r²SCAN+rVV10 predicts that CaLa2Pt2 in Pmmn has a ΔE_f of -0.98 eV per atom. HSE predicts that rhombohedral CsPaO3 in No. 148 has a calculated E_g (direct) of 5.50 eV. r²SCAN+rVV10 gives cubic ScAu2Ga in No. 225 a volume of 17.4 A^3/atom. r²SCAN+rVV10 gives a (100) slab of half-Heusler YNiBi (no spin) a surface energy per unit area of 1.39 J/m2. r²SCAN gives monoclinic Rb2CdHfO4 in No. 10 a volume of 15.8 A^3/atom. VASP (HSE06 single points, Freysoldt) predicts that fourfold vacancy in Y2O3 at Δμ(O) = −4 eV (remark: Fermi level 2 eV below the conduction edge) has a defect formation energy (DFE) of 2.33 eV. r²SCAN gives Ca3Ni7B2 in R-3m a total magnetic moment per atom of 0.00 μB/atom. GGA-PBEsol gives Ta solute in Cu under −0.8 GPa at T = 575 °C (remark: positive pressure is hydrostatic tension) an impurity–vacancy binding energy of 0.0523 eV, a relaxation volume of the solute of 7.84 Å³ and a ν_0 of 3.53 THz. HSE06+D3 gives monoclinic KAs4O6F in No. 12 a calculated E_g of 4.39 eV. r²SCAN predicts that a (110) slab of monoclinic La2Ru2Al in No. 15 has a work function φ of 2.33 eV. r²SCAN gives hexagonal CaThF6 in No. 187 a ΔE_f of -4.29 eV per atom. a learned potential, on slabs that it relaxed and DFT didn't predicts that monoclinic PrP5 in No. 11 has a weighted surface energy ⟨γ⟩ from the Wulff construction (slabs optimised with an ML potential, not with DFT) of 0.96 J/m2, a surface area share of the dominant form in the equilibrium morphology (slabs relaxed by ML potential, not DFT) of 23 %, a Wulff shape flatness (MLIP-relaxed slabs, no DFT relaxation) of 1.27, a Wulff shape elongation (MLIP-relaxed slabs, no DFT relaxation) of 1.07 and a sphericity of the equilibrium crystal shape from slabs relaxed with a machine-learning potential rather than DFT of 0.94. HSE (25% exact exchange in Si, 33% in Ge) defect energies with mass action predicts that Si with 14% Ge, doped with 10^19.5 cm⁻³ Ga, grown at 800 °C (remark: an upper limit) has a log10 of the compensating charge density in cm⁻³ of 12. the study of a defect (r²SCAN, against HSE06's band edges, with one trapped carrier's self-interaction removed) predicts that the Na(Sr) defect in rhombohedral SrHgO2 in No. 166 has a defect formation energy at mid-gap under the most favorable growth conditions of 0.91 eV. Our DFT code (PBEsol) predicts that Si: silicon with 1 Al added and 3 Si removed, in charge state +1, structure 1121c9 has a relative energy (starting structure = 0) of -0.53 eV. VASP (tuned hybrid, single points) gives a hole in corundum Al2O3 at strains of −1% and −2% a polaron self-trapping energy of 0.648 eV, a polaron hopping barrier of 0.268 eV and an optical depth of the trap of 2.60 eV. r²SCAN, of the electrons alone, at long wavelengths gives δ-AlO(OH) in No. 31 a refraction index of 1.735 and a birefringence of 0.065. As measured, AlO(OH) (diaspore, Pnma) has a size of the birefringence of 0.048 (at 589 nm, gamma minus alpha). As measured, AlO(OH) (boehmite, Cmcm) has a refractive index of 1.66 (average index). r²SCAN predicts that orthorhombic Y2Zr3IrPt2 in No. 63 has a total magnetic moment per atom of 0.00 μB/atom. r²SCAN gives tetragonal NdMnSbO in No. 129 a density of 6.68 g/cm^3 and an energy relative to competing phases of -85 meV atom⁻¹. r²SCAN+rVV10 gives the (001) surface of HfNBr in Pmmn a surface energy per unit area of 0.12 J/m2. r²SCAN+rVV10 gives ThRu2Si2 in I4/mmm a calculated E_g of 0.00 eV. HSE gives NbO2Br in Cmcm a calculated E_g of 1.96 eV. GGA-PBE predicts that Ni2ZrSi in Fm-3m has a total magnetic moment per atom of 0.00 μB/atom. band alignment (HSE06, as a correction to r²SCAN+rVV10) predicts that a (001) slab of tetragonal CuAl3P2Se2 in No. 115 has a min(CBO, VBO) with respect to rutile TiO2 (HSE06) of -2.90 eV, a HSE06 electron barrier height Φ_e from rutile-phase TiO2 of 1.40 eV and a hole barrier Φ_h from rutile TiO2 at the HSE06 level of -2.90 eV.